First-principles data

| Compound | Space group | Case | Method | Remark | Cell spin magnetic moment [μB] | Largest local spin magnetic moment μ_spin [μB] |
|---|---|---|---|---|---|---|
| Cd4ZnSe5 | I-4m2 | P substituting for Se (site 1 of 3), 10% P | GGA-PBEsol | doubtful | 0.351 | 0.078 |
| In2GaAlO6 | R3 | neutral Ga vacancy, 40-atom cell | GGA-PBEsol | - | 2.999 | 0.338 |
| cubic diamond (C) | - | B at a substitutional site, substituted fraction x = 1/32 | WC | doubtful | 0.136 | 0.005 |
| rhombohedral TlBiSe2 | R-3m | neutral Bi on the Tl site, 28-atom supercell, +1.2% in-plane biaxial strain, (0001)-oriented in the ordered crystal's frame | GGA-PBE | doubtful | 0.249 | 0.048 |